OFR2 gives Co2Ge (P4/nmm) a magnetic moment of 0.68 μ_B/atom. DFT-PBEsol predicts that NiPdFe (I4mm) has a magnetic moment of 1.24 μ_B/atom. DFT-PBEsol predicts that the (10-11) surface of Ga2Fe3 (R-3m) (16.7 Å film) has a magnetic moment of 1.09 μ_B/atom. TM predicts that TiAg2Ga (P4/mmm) has a magnetic moment of 0.25 μ_B/atom. Experiment gives Fe (Im-3m) a saturation moment per atom of 2.22 μB (bulk). DFT-PBEsol gives bcc Fe (Im-3m) a magnetic moment of 2.09 μ_B/atom. DFT (LDA) predicts that the (110) surface of CoRuZrHf (F-43m) (6.7 Å film) has a magnetic moment of 0.00 μ_B/atom. DFT-r2SCAN gives the (10-11) surface of corundum-type vanadium trioxide (R-3c) (6.0 Å film) a magnetic moment of 0.80 μ_B/atom. DFT (LDA) predicts that the (100) surface of V3C (Pmmn) (6.2 Å film) has a magnetic moment of 0.25 μ_B/atom. DFT-r2SCAN predicts that RbCoBiCl6 (P312) has a magnetic moment of 0.33 μ_B/atom. r2SCAN+rVV10 predicts that the (001) surface of Ni3Rh2 (Immm) (12.8 Å film) has a magnetic moment of 0.95 μ_B/atom. DFT-r2SCAN gives Sn2Ir2Ce (P4/nmm) a magnetic moment of 0.19 μ_B/atom. DFT-r2SCAN gives the (110) surface of Fr3FeF6 (Fm-3m) (13.5 Å film) a magnetic moment of 0.50 μ_B/atom. MGGAC gives the (110) surface of FeVTa2 (P4/mmm) (6.5 Å film) a magnetic moment of 0.64 μ_B/atom. HISS gives the (110) surface of Mn2TaSi (Fm-3m) (6.2 Å film) a magnetic moment of 0.92 μ_B/atom. DFT-PBEsol predicts that a (100)-oriented slab of scandium nickel borocarbide (ScNi2B2C) (about 8 Å thick (on the ordered crystal's own axes), with Cu for the outermost Ni) has a magnetic moment of 0.03 μ_B/atom. DFT-HSE06 gives the (11-20) surface of PdPt2Co (R-3m) (8.1 Å film) a magnetic moment of 0.87 μ_B/atom. GAM gives CoMgCa2S4 (Pmm2) a magnetic moment of 0.28 μ_B/atom. DFT-HSE06 gives Ni4Pd4Co (I4/mmm) a magnetic moment of 0.81 μ_B/atom. DFT-PBEsol predicts that Co3MnHf2 (R-3m) has a magnetic moment of 0.42 μ_B/atom. DFT-PBEsol gives the (110) surface of Co2Pt3 (I4/mmm) (7.6 Å film) a magnetic moment of 0.99 μ_B/atom. SCAN+rVV10 predicts that KFeAs (P4/nmm) has a magnetic moment of 0.63 μ_B/atom. HSEsol predicts that the (001) surface of VZrSe4 (P2_1) (13.1 Å film) has a magnetic moment of 0.17 μ_B/atom. DFT-r2SCAN gives ZnFe6Ge (P4/mmm) a magnetic moment of 1.84 μ_B/atom. HSEsol gives CrHf2N3 (Immm) a magnetic moment of 0.48 μ_B/atom. DFT-r2SCAN predicts that Ni2CoMgN (P4/mmm) has a magnetic moment of 0.37 μ_B/atom. r2SCAN+rVV10 predicts that ReTl2Cl2Br4 (C2/m) (remark: not the ground state) has a magnetic moment of 0.33 μ_B/atom. r2SCAN+D3(BJ) gives V2Nb2S5Te3 (Pm) a magnetic moment of 0.33 μ_B/atom. DFT-HSE06 gives the (11-20) surface of LaCrAs2 (R-3m) (6.0 Å film) a magnetic moment of 0.78 μ_B/atom. r2SCAN+SOC gives the (110) surface of L10 NiCo (P4/mmm) (3.4 Å film) a magnetic moment of 1.36 μ_B/atom. PBEsol+SOC predicts that Cu4GdYb (I-4m2) (remark: 4f moments left out) has a magnetic moment of 1.19 μ_B/atom. DFT-PBEsol predicts that the (100) surface of PtCoFe (Imm2) (6.6 Å film) has a magnetic moment of 1.68 μ_B/atom. DFT-PBEsol predicts that a (010) film of Ru2CuAl3 (about 12 Å thick ({110} on the underlying cubic axes), with Co for the outermost Ru) has a magnetic moment of 0.08 μ_B/atom.